Computed values

Pt3Pd (Cmmm), +1% uniaxial strain along [100], other dimensions held
functional: PBEsol
density of states within about 0.2 eV of the Fermi level: 1.842 states/eV per atom
energy relative to the unstrained cell: 1.434 meV/atom
uniaxial stress, positive in tension: 3.361 GPa

Ge2STe (Cm)
functional: PBE
lattice constant b: 4.034 Å
lattice constant c: 6.893 Å
density: 5.103 g/cm³
mean distance to the nearest neighbour: 2.598 Å
β of the conventional cell: 108.6 °
shortest distance from Ge to its first shell of neighbours: 2.493 Å

ZrGeSiN4 (Pm)
functional: PET-OMAD-S+D3(BJ) (machine-learned potential)
volume: 12.2 Å³/atom

Co3GePd3Si2 (Pm), +4.5% [001]/[010] shear strain
functional: MACE-MPA-0 (machine-learned potential)
energy relative to the unstrained cell: 6.478 meV/atom
shear stress: 3.465 GPa